Simulation summary

- amorphous InGaZnO4 (cooled at 3 K/ps), O atom (bonded to 1 In, 1 Ga and 1 Zn; 3.34 Å from the defect) at interstitial H (charge +1; as a hydroxyl; nearest metals Ga at 2.4 Å, Zn at 2.5 Å, In at 2.9 Å, Zn at 3.0 Å and Ga at 3.3 Å): DFT (r2SCAN) (remark: such values missed their lab check; a learned potential made the glass) NQCC C_Q for ¹⁷O 3.37 MHz, EFG asymmetry parameter η 0.52
- a-InGaO (In:Ga = 1:5), O atom (bonded to 1 In and 2 Ga; 3.84 Å from the defect) at interstitial H (charge -1; as a hydroxyl; nearest metals Ga at 2.4 Å, Ga at 2.7 Å, In at 2.7 Å, Ga at 2.8 Å and In at 3.2 Å): HSE06 on r2SCAN geometries (remark: such values missed their lab check; a learned potential made the glass; it may ionize in a larger cell; metals trap two of the electrons, and in HSE06 such forms are almost never as stable as charge +1) NQCC C_Q for ¹⁷O 4.73 MHz
- a-InZnO (In:Zn = 1:3), O atom (bonded to 5 Zn; to 4 Zn without the defect; 2.65 Å from the defect) at interstitial H (charge -1; as H on metal; nearest metals Zn at 1.7 Å, Zn at 1.8 Å, Zn at 2.4 Å, Zn at 3.0 Å and Zn at 3.3 Å): HSE06 on r2SCAN geometries (remark: such values missed their lab check; a learned potential made the glass; it may ionize in a larger cell; usually not the lowest form at this charge) NQCC C_Q for ¹⁷O -2.84 MHz
- amorphous In-Ga oxide (In:Ga = 1:2), O atom (bonded to 3 Ga; 3.50 Å from the defect) at interstitial H (charge -1; as a hydroxyl; nearest metals Ga at 2.5 Å, Ga at 2.6 Å, In at 2.8 Å, In at 3.0 Å and In at 3.1 Å): DFT (r2SCAN) (remark: such values missed their lab check; a learned potential made the glass; metals trap two of the electrons, and in HSE06 such forms are almost never as stable as charge +1; includes a lasting rearrangement of the glass) NQCC C_Q for ¹⁷O 5.77 MHz, EFG asymmetry parameter η 0.65
- amorphous In-Ga-Zn oxide (In:Ga:Zn = 3:2:1), O atom (bonded to 1 In, 1 Ga and 1 Zn; 3.69 Å from the defect) at an O vacancy holding two H (charge 0; as two H on metals; the missing O was bonded to 1 In, 1 Ga and 1 Zn; nearest metals Ga at 1.8 Å, Zn at 1.9 Å, In at 2.2 Å, Ga at 3.2 Å and Ga at 3.5 Å): DFT (r2SCAN) (remark: such values missed their lab check; a learned potential made the glass) NQCC C_Q for ¹⁷O 4.87 MHz, EFG asymmetry parameter η 0.67
- a-InGaO (In:Ga = 2:1), O atom (bonded to 3 In and 1 Ga; 3.03 Å from the defect) at an O vacancy holding two H (charge 0; as two H on metals; the missing O was bonded to 2 In and 2 Ga; nearest metals Ga at 2.0 Å, Ga at 2.0 Å, In at 2.6 Å, In at 2.6 Å and Ga at 3.5 Å): HSE06 on r2SCAN geometries (remark: such values missed their lab check; a learned potential made the glass) NQCC C_Q for ¹⁷O 1.97 MHz
- amorphous In-Ga-Zn oxide (In:Ga:Zn = 2:1:2), O atom (bonded to 2 Ga and 1 Zn; to 2 Ga and 2 Zn without the defect; 3.34 Å from the defect) at an O vacancy with one H 2.2 Å away (charge -1; as H on metal; the missing O was bonded to 1 In and 3 Zn; the metals nearest to the vacant site are Zn at 1.5 Å, In at 1.9 Å, Zn at 2.4 Å, Zn at 2.5 Å and Zn at 3.7 Å): LAK on r2SCAN geometries (remark: such values missed their lab check; a learned potential made the glass; metals trap two of the electrons, and in HSE06 such forms are almost never as stable as charge +1; the sign means little, as η is near 1) NQCC C_Q for ¹⁷O -3.57 MHz
- amorphous indium gallium zinc oxide with an atomic ratio of In:Ga:Zn = 3:1:1, O atom (bonded to 2 In and 2 Zn; 2.56 Å from the defect) at interstitial H (charge +1; as a hydroxyl; nearest metals Zn at 2.3 Å, Zn at 2.5 Å, In at 2.6 Å, In at 2.8 Å and In at 2.8 Å): LAK on r2SCAN geometries (remark: such values missed their lab check; a learned potential made the glass; includes a lasting rearrangement of the glass) NQCC C_Q for ¹⁷O -2.70 MHz
- a-InZnO (In:Zn = 2:1), O atom (bonded to 4 In; 3.51 Å from the defect) at an O vacancy holding two H (charge +2; as one H on metal and a hydroxyl; the missing O was bonded to 4 In; nearest metals In at 1.9 Å, In at 2.4 Å, In at 2.5 Å, In at 2.9 Å and Zn at 3.5 Å): DFT (r2SCAN) (remark: such values missed their lab check; a learned potential made the glass; the sign means little, as η is near 1) NQCC C_Q for ¹⁷O -2.71 MHz, EFG asymmetry parameter η 0.93
- a-GaZnO (Ga:Zn = 2:1), O atom (neighbours Ga at 1.85 Å (which has 4 O), Ga at 1.88 Å (5 O), Ga at 1.93 Å (4 O); 2.61 Å from the defect) at an O vacancy (charge 0; the missing O was bonded to 2 Ga and 1 Zn; nearest metals Ga at 1.4 Å, Zn at 1.7 Å, Ga at 1.8 Å, Zn at 3.3 Å and Ga at 3.5 Å): LAK on r2SCAN geometries (remark: such values missed their lab check; a learned potential made the glass) NQCC C_Q for ¹⁷O 4.61 MHz, EFG asymmetry parameter η 0.29
- a-InGaO (In:Ga = 3:1), O atom (bonded to 3 In and 1 Ga; 3.44 Å from the defect) at interstitial H (charge -1; as H on metal; nearest metals Ga at 1.7 Å, In at 2.0 Å, Ga at 2.6 Å, In at 3.6 Å and Ga at 3.7 Å): DFT (r2SCAN) (remark: such values missed their lab check; a learned potential made the glass; usually not the lowest form at this charge) NQCC C_Q for ¹⁷O 2.65 MHz, EFG asymmetry parameter η 0.18
- amorphous Ga2O3, O atom (bonded to 3 Ga at 1.86 to 1.89 Å), defect-free, quenched sample 7: DFT (r2SCAN) (remark: such values missed their lab check; a learned potential made the glass) NQCC C_Q for ¹⁷O 5.30 MHz, EFG asymmetry parameter η 0.63
- a-GaZnO (Ga:Zn = 1:2), O atom (neighbours Ga at 1.85 Å (which has 4 O), Ga at 1.92 Å (4 O), Zn at 1.96 Å (4 O); 2.76 Å from the defect) at an O vacancy (charge 0; the missing O was bonded to 2 Ga and 1 Zn; nearest metals Zn at 1.5 Å, Ga at 1.9 Å, Ga at 2.4 Å, Zn at 3.2 Å and Zn at 3.4 Å): HSE06 on r2SCAN geometries (remark: such values missed their lab check; a learned potential made the glass; the sign means little, as η is near 1) NQCC C_Q for ¹⁷O -5.77 MHz, EFG asymmetry parameter η 0.99
- a-GaZnO (Ga:Zn = 1:1), O atom (bonded to 2 Ga and 2 Zn; 3.30 Å from the defect) at an O vacancy holding one H (charge -1; as H on metal; the missing O was bonded to 1 Ga and 2 Zn; nearest metals Ga at 1.7 Å, Zn at 2.0 Å, Zn at 2.3 Å, Zn at 2.8 Å and Ga at 3.6 Å): HSE06 on r2SCAN geometries (remark: such values missed their lab check; a learned potential made the glass; it may ionize in a larger cell; metals trap two of the electrons) NQCC C_Q for ¹⁷O -1.75 MHz
- amorphous indium gallium zinc oxide with an atomic ratio of In:Ga:Zn = 1:2:1, O atom (bonded to 2 Ga and 1 Zn; 3.42 Å from the defect) at interstitial H (charge +1; as a hydroxyl; nearest metals Ga at 2.4 Å, Zn at 2.6 Å, Ga at 2.7 Å, Ga at 3.3 Å and In at 3.4 Å): DFT (r2SCAN) (remark: such values missed their lab check; a learned potential made the glass) NQCC C_Q for ¹⁷O 4.85 MHz, EFG asymmetry parameter η 0.09
- a-InZnO (In:Zn = 5:1), O atom (bonded to 3 In; 3.27 Å from the defect) at an O vacancy (charge +2; the missing O was bonded to 3 In; nearest metals In at 2.3 Å, In at 2.4 Å, In at 2.4 Å, In at 3.2 Å and In at 3.5 Å): DFT (r2SCAN) (remark: such values missed their lab check; a learned potential made the glass) NQCC C_Q for ¹⁷O 5.08 MHz, EFG asymmetry parameter η 0.30
- a-InZnO (In:Zn = 1:1), O atom (bonded to 1 In and 3 Zn at 1.88 to 2.13 Å), defect-free, melt-quenched sample 7: DFT (r2SCAN) (remark: such values missed their lab check; a learned potential made the glass) NQCC C_Q for ¹⁷O -1.86 MHz, EFG asymmetry parameter η 0.23
- amorphous indium gallium zinc oxide with an atomic ratio of In:Ga:Zn = 2:1:3, O atom (bonded to 1 In, 1 Ga and 1 Zn; 3.81 Å from the defect) at an O vacancy (charge 0; the missing O was bonded to 3 In and 1 Zn; nearest metals Zn at 1.9 Å, In at 1.9 Å, In at 2.1 Å, In at 2.3 Å and Ga at 3.3 Å): DFT (r2SCAN) (remark: such values missed their lab check; a learned potential made the glass) NQCC C_Q for ¹⁷O 5.05 MHz, EFG asymmetry parameter η 0.19
- a-InGaO (In:Ga = 1:1), O atom (bonded to 3 In and 1 Ga; 3.79 Å from the defect) at interstitial H (charge +1; as a hydroxyl; nearest metals In at 2.5 Å, In at 2.6 Å, In at 2.7 Å, Ga at 2.8 Å and Ga at 2.8 Å): DFT (r2SCAN) (remark: such values missed their lab check; a learned potential made the glass; includes a lasting rearrangement of the glass; the sign means little, as η is near 1) NQCC C_Q for ¹⁷O -2.13 MHz, EFG asymmetry parameter η 0.90
- amorphous In-Ga-Zn oxide (In:Ga:Zn = 10:1:1), O atom (bonded to 4 In; 3.42 Å from the defect) at interstitial H (charge +1; as a hydroxyl; nearest metals In at 2.6 Å, In at 2.6 Å, Zn at 2.7 Å, In at 2.8 Å and In at 3.3 Å): HSE06 on r2SCAN geometries (remark: such values missed their lab check; a learned potential made the glass; the sign means little, as η is near 1) NQCC C_Q for ¹⁷O 2.63 MHz
- a-InZnO (In:Zn = 1:2), O atom (neighbours Zn at 1.90 Å (which has 4 O), Zn at 1.92 Å (4 O), Zn at 1.96 Å (4 O), Zn at 2.16 Å (4 O); 3.8 Å from the defect) at an O vacancy holding one H (charge -1; as H on metal; the missing O was bonded to 2 In and 2 Zn; nearest metals Zn at 1.9 Å, In at 1.9 Å, Zn at 2.4 Å, In at 2.6 Å and Zn at 3.0 Å): DFT (r2SCAN) (remark: such values missed their lab check; a learned potential made the glass; it may ionize in a larger cell; metals trap two of the electrons, and in HSE06 such forms are almost never as stable as charge +1) NQCC C_Q for ¹⁷O 3.09 MHz, EFG asymmetry parameter η 0.50
- amorphous indium gallium zinc oxide with an atomic ratio of In:Ga:Zn = 1:4:1, O atom (bonded to 2 Ga and 1 Zn; 3.79 Å from the defect) at an O vacancy (charge +2; the missing O was bonded to 1 In, 1 Ga and 1 Zn; nearest metals Ga at 2.4 Å, Zn at 2.6 Å, In at 2.6 Å, Ga at 2.8 Å and Ga at 2.9 Å): HSE06 on r2SCAN geometries (remark: such values missed their lab check; a learned potential made the glass) NQCC C_Q for ¹⁷O 6.29 MHz
- amorphous indium gallium zinc oxide with an atomic ratio of In:Ga:Zn = 1:3:6, O atom (bonded to 2 Ga and 1 Zn; to 2 Ga and 2 Zn without the defect; 1.92 Å from the defect) at an O vacancy (charge +2; the missing O was bonded to 1 Ga and 3 Zn; nearest metals Ga at 2.0 Å, Zn at 2.1 Å, Zn at 2.7 Å, Zn at 2.8 Å and Ga at 3.4 Å): HSE06 on r2SCAN geometries (remark: such values missed their lab check; a learned potential made the glass) NQCC C_Q for ¹⁷O 6.12 MHz
- amorphous In-Ga-Zn oxide (In:Ga:Zn = 4:2:3), O atom (bonded to 1 In and 3 Zn; 3.74 Å from the defect) at an O vacancy (charge 0; the missing O was bonded to 1 In, 1 Ga and 1 Zn; nearest metals Ga at 1.7 Å, Zn at 1.9 Å, In at 2.4 Å, Zn at 3.0 Å and Zn at 3.5 Å): DFT (r2SCAN) (remark: such values missed their lab check; a learned potential made the glass; the sign means little, as η is near 1) NQCC C_Q for ¹⁷O -2.07 MHz, EFG asymmetry parameter η 0.93